First-principles data

GeSe2 in I41/acd by HSE06+D3 → magnetic moment per atom 0.00 Bohr magnetons per atom
rubidium tin antimonide (RbSn3Sb3) in Pnma, temperature: 900, bands: hse06, carriers: electrons, doping: 19 by phonons at Γ and the response to a field (r2SCAN) → total (electronic + ionic) dielectric constant passed to AMSET 16.0, effective PO phonon energy ħω_PO 10 meV
yttrium thorium nitride (Y2Th2N3) in R-3m by DFT (r2SCAN) (remark: the magnetic order is undecided) → largest site-resolved magnetic moment 0.10 μB, magnetisation μ0M 0.08 T, magnitude of the spin polarisation P at the Fermi energy 49 %
Pb3BiNiNb3O13 in Pc by DFT (r2SCAN) → crystal density 7.65 g/cm³, decomposition energy (negative if stable) 26 meV per atom, atomization energy per atom 5.53 eV atom⁻¹